Computed values

compound & system & method & remark & result \\
\hline
a-InGaZnO$_{4}$ (low density, 5.24 g/cc) & In atom (bonded to 5 O; 3.24 Å from the defect) at interstitial H (charge -1; as H on metal; nearest metals Zn at 1.8 Å, In at 1.9 Å, Zn at 2.7 Å, Ga at 2.7 Å and In at 2.8 Å) & r²SCAN & not checked against measurements; a learned potential made the glass; usually not the lowest form at this charge; includes a lasting rearrangement of the glass; without the cell's charged background, about 0.2 eV higher per unit of positive charge; with the core hole its sign may differ & initial-state In 1s core-level binding energy shift relative to the In average in the defect-free film -0.39 eV; initial-state ΔBE(In 1s) vs. the same atom without the defect 0.13 eV \\
GaN(10-10), with one NH2 on each top Ga and one H on each top N & reaction N-H* + HfCl4 → N-HfCl3* + HCl (first ligand exchange), 0.99 nm² cell & HSE06-D3(BJ)//r²SCAN+rVV10 & r2SCAN+rVV10 missed its lab check on barriers; a higher saddle may lie on the way & activation barrier relative to the adsorbed state 0.86 eV; energy of the transition state above the separated reactants -1.80 eV; ΔE‡_rev (adsorbed products) 0.47 eV; overall barrier height, largest energy difference between any state and a later, higher one, counting desorption 2.13 eV \\
L12 Pt$_{3}$Zn & r2SCAN-relaxed structure & r²SCAN+SOC & - & product of bulk resistivity and electron mean free path, ρ₀λ, for constant mean free path 7.39 ×10⁻¹⁶ Ω m² \\
reaction HCOOH* → HCO* + OH* on Ru(0001) precovered with 1.3 (EtCp) per nm² & surface cell area 1.59 nm² & r²SCAN+rVV10//rev-vdW-DF2 & the same calculation in rev-vdW-DF2 missed its lab check on clean surfaces' barriers; the clean surface's cell may differ in width & transition-state energy relative to that on the clean surface, both referenced to the gas phase 0.01 eV \\
β-Si3N4(0001) with 6.0 NH2 and 6.0 NH per nm² & C atom (in C4H10AlO; bonded to 3 H and Al) of the adsorbed product of the step N-H* + AlMe2(OiPr) → N-AlMe(OiPr)* + CH4, coverage 0.67 per nm² & HSE06 ΔSCF on r²SCAN+rVV10 geometries & its lab check passed, but had no case like this; the product may have lower forms & E$_{B}$(C 1s) (adsorbate-free surface E$_{vac}$ = 0, calibrated to one experimental line) 287.43 eV \\
gas-phase dissociative ionization e⁻ + CH2OMe → CH3OCH⁺ + H + 2 e⁻ & parent molecule: methoxymethyl radical & ωB97M-V//ωB97X-D3(BJ) & not checked against measurements & thermodynamic threshold (T = 0 K) 11.63 eV \\
zincite (zinc monoxide) & La replacing Zn, defects of charge +1 at 1 × 10²⁰ cm⁻³, no scattering by free electrons or holes & PBEsol (partly with r²SCAN force constants) + T-matrix and Boltzmann transport & the same calculation in r2SCAN missed its lab check on dopants that give free carriers; the longest shear waves are probably too slow & mean inverse phonon lifetime at 0.5 THz from the defect mass difference alone 0.017 ns⁻¹; mean inverse phonon lifetime at 1 THz from the defect mass difference alone 0.31 ns⁻¹ \\
reaction [Zr(OH)$_{4}$(H$_{2}$O)$_{2}$] + Br⁻ + H⁺ ⇌ [ZrBr(OH)$_{3}$(H$_{2}$O)$_{2}$] + H$_{2}$O in aqueous solution & - & r²SCAN-D4/SMD//B3LYP-D4 with no outer waters and a literature proton hydration energy & not checked against measurements, and ωB97M-V/SMD's mean absolute error on binding constants is 8.1 log units & log_10 K (25 °C) 7.7 \\
regular In-O bond near the a-Al$_{2}$O$_{3}$/a-In$_{3}$GaZn$_{2}$O$_{8}$ interface & 1.7 Å into the amorphous In3GaZn2O8 from interface 1, total charge 0, reaction: among the atoms of In-O + HF, a step that breaks In-O, Zn-O, O-Al and O-H and forms Ga-F, In-O, In-O and O-H & r²SCAN+rVV10 & one path at one site in one model; a more direct path may be much lower; not checked against measurements & E$_{a}$,fwd 0.74 eV; activation energy for the reverse reaction, E$_{a}$,r 1.64 eV \\
bare tungsten(110) & reaction LaCp3 → C15H14La* + H* (by C-H scission; LaCp3 = tris(cyclopentadienyl)lanthanum), lateral cell area 1.13 nm², under 10 Pa of gas & transition-state theory on r²SCAN+rVV10 & this method missed its lab check on sticking probabilities; crowded by its periodic images; the adsorbed molecule has a nearly broken bond & common logarithm of the net per-site reaction rate in s⁻¹ at 150 °C, competition from other reactions ignored 4.1; common logarithm of the net per-site reaction rate in s⁻¹ at 250 °C, competition from other reactions ignored 4.1; common logarithm of the net per-site reaction rate in s⁻¹ at 350 °C, competition from other reactions ignored 4.1; common logarithm of the net per-site reaction rate in s⁻¹ at 450 °C, competition from other reactions ignored 4.0 \\
amorphous Ga$_{2}$O$_{3}$ & Ga atom (neighbours O at 1.85, 1.86 and 1.90 Å; nearest metal Ga at 2.87 Å; 1.68 Å from the defect) with the most spin in its sphere at an O vacancy (charge +1; the missing O was bonded to 3 Ga; nearest metals Ga at 1.7 Å, Ga at 2.0 Å, Ga at 2.3 Å, Ga at 3.1 Å and Ga at 3.6 Å) & LAK on r²SCAN geometries & a learned potential made the glass; this form is never the stable one in HSE06 & s-orbital spin population in the atom's PAW sphere 0.101 electrons; α minus β p-electron population in the atom's PAW sphere 0.097 electrons; d contribution to the atomic spin moment inside the PAW sphere 0.014 electrons \\
an O vacancy near the interface of amorphous Al2O3 on amorphous SiO2 & 1.2 Å into the amorphous Al2O3 from interface 2, at a site bonded to 2 Al & HSE & one site in one model; a metastable level; includes a wider rearrangement of the stack; not converged with the cell's size; a lower structure may be missing; this method missed its lab check; includes rebonding & optical (vertical) transition level ε$_{opt}$(+1→+2) with respect to the valence band maximum of amorphous Al$_{2}$O$_{3}$ -0.17 eV; Franck-Condon relaxation energy in charge state +2 after the vertical transition from +1 3.25 eV; configuration-coordinate difference ΔQ between the +2 and +1 charge states 20.5 amu^½ Å \\